DFT results

Crystal; Space group; Case; Functional; Remark; Result
amorphous Al2O3 film on amorphous InGaZnO4; -; "Al atom (bonded to 4 O at 1.67 to 1.89 Å; 2.7 Å from the defect's centre; 4.1 Å into the amorphous Al2O3 from the interface) at an O vacancy with added N (charge +5; 1.8 Å into the amorphous Al2O3 from the interface) in a stack"; PBEsol ΔSCF on HSE06 geometries; "atoms' shifts narrowly missed their lab check; one small model of the interface; includes a wider rearrangement of the stack; an unsure alignment; atoms move off their sites; the frozen core made Al's shifts 12% off in test molecules"; "Al 2p binding energy shift relative to the average inside the defect-free amorphous Al2O3 1.14 eV; Al 2p binding energy shift due to initial-state effects, relative to the line averaged over the interior of the amorphous Al2O3 before the defect is introduced 1.12 eV; final-state relaxation component of the aluminum 2p photoemission shift from the average line inside the amorphous Al2O3 before the defect is introduced 0.02 eV"
hexagonal La2O3; -; Vac_La-Al_La associate, charge -3, atom: Al with 4 O at 1.78 to 1.83 Å, part of the defect; r2SCAN ΔSCF; such values missed their lab check, which had only other elements; "Al 2p binding energy minus that of aluminum substituting for lanthanum in charge state 0 -0.46 eV; Al 2p BE shift due to initial-state effects, relative to the Al-on-La defect at q = 0 -0.46 eV; final-state screening term in ΔEB(Al 2p) relative to Al_La(q = 0) 0.00 eV"
pseudomorphic Al0.25Ga0.75N on GaN(0001); -; "Al atom (bonded to 3 N at 1.81 Å; 2.4 Å from the defect's centre; 6.0 Å into the Al0.25Ga0.75N from the interface at the N face (000-1) of GaN) at an N vacancy (charge +3; 6.1 Å into the Al0.25Ga0.75N from the interface at the Ga face (0001) of GaN) in a stack"; r2SCAN ΔSCF on HSE06 geometries; "atoms' shifts narrowly missed their lab check; one small model of the interface; the alloy is an ordered stand-in; a final state kept from drawing electrons into an empty level; the frozen core made Al's shifts 12% off in test molecules"; Al 2p CLS vs. the same atom with the defect absent 1.69 eV
amorphous Al2O3 on monolayer MoS2; -; "Al atom (bonded to 3 O at 1.68 to 1.81 Å and 1 S at 2.41 Å; bonded to the added S; 2.0 Å into the amorphous Al2O3 from the interface) at S on O's site (charge +2; 0.6 Å into the amorphous Al2O3 from the interface) in a stack"; PBEsol ΔSCF on HSE06+D3(BJ) geometries; "atoms' shifts narrowly missed their lab check; one small model of the interface; includes a wider rearrangement of the stack; atoms move off their sites; the frozen core made Al's shifts 12% off in test molecules"; "Al 2p CLS vs. the same atom with the defect absent 0.89 eV; initial-state contribution to the Al 2p core-level shift relative to the same atom without the defect 1.31 eV; final-state term of ΔEB(Al 2p) relative to the same atom in the defect-free model -0.42 eV"
amorphous Al2O3 film on amorphous SiO2; -; "Al atom (bonded to 5 O at 1.77 to 2.09 Å; 4.6 Å from the defect's centre; 1.8 Å into the amorphous Al2O3 from the interface) at interstitial H (charge +1; 0.1 Å into the amorphous Al2O3 from the interface) in a stack"; HSE06 ΔSCF; "atoms' shifts narrowly missed their lab check; one small model of the interface; includes a wider rearrangement of the stack; the frozen core made Al's shifts 12% off in test molecules"; Al 2p binding energy shift relative to the average inside the defect-free amorphous Al2O3 1.22 eV
a-Al2O3/β-Ga2O3(-201); -; "Al atom (bonded to 5 O at 1.80 to 1.90 Å; 3.4 Å from the defect's centre; 4.0 Å into the amorphous Al2O3 from the interface) at an O vacancy (charge 0; 1.9 Å into the amorphous Al2O3 from the interface) in a stack"; PBEsol ΔSCF on HSE06 geometries; "atoms' shifts narrowly missed their lab check; one small model of the interface; the glass has partly ordered; the frozen core made Al's shifts 12% off in test molecules"; "Al 2p binding energy shift relative to the average inside the defect-free amorphous Al2O3 -0.36 eV; Al 2p binding energy shift due to initial-state effects, relative to the line averaged over the interior of the amorphous Al2O3 before the defect is introduced -0.25 eV; final-state relaxation component of the aluminum 2p photoemission shift from the average line inside the amorphous Al2O3 before the defect is introduced -0.11 eV"
HfZrO4; Pc, No. 7; Si_Hf-Al_Hf associate, polar orthorhombic phase, Hf and Zr in alternate (001) planes, charge -1, atom: Al with 6 O at 1.88 to 2.01 Å, part of the defect; HSE06 ΔSCF on r2SCAN geometries; such values missed their lab check, which had only other elements; Al 2p binding energy minus that of aluminum substituting for hafnium in charge state -1 -0.17 eV
amorphous Al2O3 film on amorphous In3GaZn2O8; -; "Al atom (bonded to 3 O at 1.76 to 1.86 Å and 1 Al at 2.77 Å; 1.5 Å from the defect's centre; 2.0 Å into the amorphous Al2O3 from the interface) at an O vacancy (charge 0; 2.1 Å into the amorphous Al2O3 from the interface) in a stack"; HSE06 ΔSCF; "atoms' shifts narrowly missed their lab check; one small model of the interface; the frozen core made Al's shifts 12% off in test molecules"; Al 2p binding energy shift relative to the average inside the defect-free amorphous Al2O3 -1.00 eV